Computed values

Ge2ScSb3Te4Se4 (Cm) | PBEsol | ⟨dNN⟩ (Sc site, 6-fold coordination) 2.832 Å
ZrMoS4 (P2/m), 8 GPa | LDA | theoretical band gap 0.00 eV
Sc2In3AlN6 (Amm2), [010] axis strained uniaxially by -3% | PBEsol | lattice constant a 4.567 Å | unit-cell parameter b 4.416 Å | c lattice constant 13.58 Å | crystallographic density Dx 6.615 g/cm³ | ⟨dNN⟩ 2.163 Å | smallest first-neighbour distance of indium 2.208 Å
TaO2F (P4/mmm), [110] axis strained uniaxially by +0.75% | PBEsol | lattice constant a 3.868 Å | c lattice constant 4.061 Å | crystallographic density Dx 6.340 g/cm³ | ⟨dNN⟩ 1.958 Å | smallest first-neighbour distance of oxygen 1.934 Å | maximum first-shell bond length around oxygen 1.934 Å
LaYAl2O6 (I-42m) | PBEsol | average volume per atom 10.5 Å3/atom
Ta3VN4O4 (Cm) | r2SCAN | theoretical band gap 1.44 eV
MgBe2As2 (P-3m1) | HSE06@PBE | theoretical minimum direct band gap 3.262 eV
MgGa2O4 (R3m) | PBEsol+D3 (remark: doubtful: it includes the strain energy of another functional's geometry) | structural energy difference relative to the Fd-3m form 26.34 meV/atom
ZrTi2N3 (P-3m1), P3m1 order with 17% unlike pairs | PBEsol | D(E) averaged from about 0.4 eV below to about 0.4 eV above EF 0.371 states/eV per atom | ΔE relative to the P-3m1 ordered structure (33% unlike pairs) 1.225 meV/atom
W3Ge2Si4 (Fmm2), (010) plane strained biaxially by +0.8% | r2SCAN | lattice constant a 4.634 Å | unit-cell parameter b 13.76 Å | c lattice constant 7.989 Å | crystallographic density Dx 10.55 g/cm³ | ⟨dNN⟩ 2.606 Å | smallest first-neighbour distance of silicon 2.592 Å
TiTaRu2 (P4/mmm) | PBEsol (remark: without LO-TO splitting) | highest Γ-point phonon frequency 274 cm^-1
Li2Ag3In3 (Cm), (001) plane strained biaxially by +3% | PBE | average volume per atom 20.0 Å3/atom
Ta3Ge4Si2 (C2) | PBEsol | theoretical band gap 0.00 eV
HAsSe3 (R-3) | PBE+D3 (remark: without LO-TO splitting) | highest Γ-point phonon frequency 798 cm^-1
AgNO3 (R3m) | r2SCAN | lattice constant a 5.089 Å | c lattice constant 8.121 Å | crystallographic density Dx 4.646 g/cm³ | ⟨dNN⟩ 1.533 Å; vs experimental value: AgNO3 (orthorhombic, Pbca): density 4352 kg/m³ (293 K)
wurtzite AgI, wurtzite input cell | PBE+D3(BJ) | structural energy difference relative to the P63mc form 12.63 meV/atom